## double perovskite Sr₂AlNbO₆, interstitial H
HSE06 hybrid DFT results
remark: further charges may be stable
charge-state transition level (1+/1-) referenced to the VBM: 3.83 eV
charge-state transition level (1+/1-) under the CBM: 0.69 eV

## Ca₄GeN₄ (No. 14), substitutional Sm impurity at the Ca site, site multiplicity 4, Wyckoff letter e, coordinates 0.05 0.08 0.38
r2SCAN with HSE06 band edges results
remark: 4f levels left out
charge-state transition level (1+/0) referenced to the VBM: 2.43 eV
charge-state transition level (1+/0) under the CBM: 0.02 eV